DFT results

[r2SCAN+rVV10] RbInS2 (space group I4/mcm): formation energy = -1.2 eV/atom
[r²SCAN] Li2Ge (space group P6/mmm): formation energy = -0.3 eV/atom
[r²SCAN] CeFeSi2 (space group P21/m), NSP calculation: formation energy = -0.6 eV/atom
[r²SCAN] Sr2CeTa2N6 (space group I4/mmm): formation energy = -1.5 eV/atom
[r²SCAN] Li2TiMoSi4 (space group P4/mmm): formation energy = -0.3 eV/atom
[r²SCAN] Pt2Cu2Zn (space group I4/mmm): formation energy = -0.3 eV/atom
[r²SCAN] BaRhIrAs2 (space group I-4m2): formation energy = -0.9 eV/atom
[r2SCAN+rVV10] MoSe3 (space group P21/m): formation energy = -0.3 eV/atom